formula & symmetry & system & method & remark & result \\
\hline
ordered Ag3In0.5Al0.5 & R-3, No. 148 & Pb_In, 1 in every 4 substituted & HSE06 & - & density of states within about 0.4 eV of the Fermi level 0.221 states/eV per atom \\
Al5Ga3PAs7 & Pm, No. 6 & V_As^0 (site 7 of 7), periodic cell with 32 atoms & PBEsol+D3(BJ) & doubtful: the moment doesn't fit the electron count, so bands are partly filled on this k-mesh & net spin moment of the cell 0.617 μB; largest spin moment on one atom 0.049 μB \\
CuTi3Hf3Te2 & P-62m, No. 189 & - & r²SCAN+SOC & - & computed band gap 0.00 eV \\
Mo3NbHf2 & R-3m, No. 166 & - & r2SCAN & - & lattice constant a 5.350 Å; lattice constant c 13.33 Å \\
MoNb2ZrB4 & C2/m, No. 12 & - & PBEsol & - & density of states within about 0.4 eV of the Fermi level 0.257 states/eV per atom \\
blue gold (In2Au) & - & (311) face, film thickness 7.9 Å & LDA & doubtful: it includes the strain energy of another functional's geometry & surface energy 0.99 J/m2 \\
CdK2Cl4 & C2/m, No. 12 & (100) face, film thickness 22.9 Å & r2SCAN & - & surface energy 0.22 J/m2 \\
HgGd & Pm-3m, No. 221 & (110) face, film thickness 10.4 Å & HSE06 & doubtful: it includes the strain energy of another functional's geometry & surface energy 0.91 J/m2 \\
Zr2Sc6O & C2/m, No. 12 & - & r2SCAN & - & density of states within about 0.2 eV of the Fermi level 1.404 states/eV per atom \\
Ga5Rh3 & P-1, No. 2 & Pb_Ga (site 3 of 5), 1 in every 20 substituted & r2SCAN & - & substitution energy 2.04 eV \\
Ta5Nb2Ni6 & R-3m & (10-11) surface, 4.2 Å film & PBEsol & - & density of states within about 0.2 eV of the Fermi level 1.076 states/eV per atom \\
AlTa6Ti8 & R-3, No. 148 & (0001) face, film thickness 11.2 Å & PBEsol & - & computed band gap 0.00 eV \\
AlPd3Pt4 & C2/m, No. 12 & Cd_Al, 1 in every 4 substituted & r²SCAN+SOC & doubtful: it includes the strain energy of another functional's geometry & substitution energy 2.00 eV \\
AlPd14Hf & P4/mmm, No. 123 & C_i^0, periodic cell with 32 atoms & PBEsol & - & density of states within about 0.4 eV of the Fermi level 0.852 states/eV per atom \\
Ca2AuGa & Fm-3m & (110) surface, 7.6 Å film & PBEsol & doubtful & density of states within about 0.2 eV of the Fermi level 0.782 states/eV per atom \\
AlCoMoTi & F-43m, No. 216 & - & HSE06 & doubtful & shear modulus (Hill average) 35.06 GPa; Young's modulus (Hill average) 98.41 GPa; elastic constant C11 204.7 GPa; elastic constant C12 152.7 GPa; elastic constant C44 42.84 GPa; Poisson's ratio (Hill average) 0.404 \\